First-principles data

Compound & Symmetry & Functional & Result \\
\hline
rubidium gold zirconium selenide Rb$_2$Au$_2$ZrSe$_4$ & C222 & r2SCAN+rVV10 & distance to the next valence band 0.28 eV \\
potassium thallium zinc fluoride K$_2$Tl$_2$ZnF$_6$ & C2/m & r2SCAN & mean electron mass 0.92 electron masses \\
Ba2AgWO6 & C2/m & r2SCAN & density 7.52 g/cm³ \\
MgCu2Ge & Cmcm & r2SCAN & plasma frequency 5.64 eV; rms Fermi velocity 7.39 ×10⁵ m/s; resistivity times mean free path 12.3 ×10⁻¹⁶ Ω m²; lowest plasma frequency 5.25 eV; highest plasma frequency 6.25 eV; resistivity times mean free path along best axis 10.9 ×10⁻¹⁶ Ω m² \\
aluminum tungsten oxide Al$_2$WO$_6$ & P$\bar{3}$1m & r2SCAN & r2SCAN gap without the coupling 2.82 eV \\
Ba$_2$Rh$_3$InSn$_4$ intermetallic & P$\bar{4}$m2 & r2SCAN & electrons per atom (filled shells, In 5p) 2.3; band centre from the Fermi level (filled shells, In 5p) -3.52 eV; electrons per atom (filled shells, Sn 5s) 1.4; band centre from the Fermi level (filled shells, Sn 5s) -7.47 eV; electrons per atom (filled shells, Sn 5p) 2.8; band centre from the Fermi level (filled shells, Sn 5p) -2.68 eV \\
calcium copper germanide CaCuGe$_3$ & I4mm & r2SCAN & unscreened plasma energy of free electrons 5.52 eV; least unscreened plasma energy over polarisations 2.45 eV; lowest plasmon 15.07 eV; plasmonic quality −ε1/ε2 at 633 nm 0.09; sunlight absorbed by an opaque piece 38 %; daylight through a 10 nm film 21 % \\
lithium cadmium indium bromide LiCdInBr$_4$ & P2$_1$/m & r2SCAN+rVV10 & field gradient Vzz (In) -2.43 ×10²¹ V/m²; field gradient's asymmetry (In) 0.14; quadrupole coupling size (In) 45.4 MHz; highest NQR line (In) 7.56 MHz \\